CaMgS2 (R-3m) by r2SCAN+rVV10 → net magnetic moment 0.0 μB per atom
ScCu4Au (P63mc, #186) by r2SCAN meta-GGA → shear modulus 54 GPa, Young's modulus 144 GPa
ScSn2NbO6 (P-31c, #163) by r2SCAN+rVV10 → net magnetic moment 0.0 μB per atom
K2LaNbO5 (P4/nmm, #129) by HSE06 hybrid DFT → calculated band gap 5.0 eV